Simulation summary

crystal  case  theory  remark  result
ligand dissociation Ir(CH₃C(O)CHC(CH₂)O)(C₂H₄)₂* → Ir(C₂H₄)₂* + CH₃C(O)CHC(CH₂)O* on the (100) facet of Ir  -  rev-vdW-DF2  the barrier may be too low, as DFT didn't follow the whole path  Ir–O distance in the transition state, breaking bond 2.68 Å; magnitude of the imaginary frequency at the transition state in the rigid-slab approximation 61 1/cm; net Bader charge on the adsorbate in the activated complex -0.48 e; ZPE correction to the forward barrier 0.01 eV
low-density non-crystalline InGaZnO₄ (mass density 4.75 g/cm³)  H atom (no metal; nearest O at 2.91 and 3.33 Å; H at 0.747 Å) at an O vacancy with two H 3.0 Å away (charge +1; as H2; the missing O was bonded to 1 Ga and 2 Zn; the metals nearest to the vacant site are Ga at 1.8 Å, Zn at 2.6 Å, Zn at 2.8 Å, In at 3.1 Å and Ga at 3.7 Å)  LAK on r2SCAN geometries  not checked against measurements; a learned potential made the glass; the structure isn't a minimum in HSE06; this form is never the stable one in HSE06  ¹H isotropic hyperfine coupling constant 4.1 MHz; smallest-magnitude principal value of the ¹H hyperfine tensor 2.4 MHz; middle eigenvalue of the ¹H hyperfine matrix (ordered by magnitude) 3.2 MHz; ¹H hyperfine coupling tensor principal component (largest in magnitude) 6.5 MHz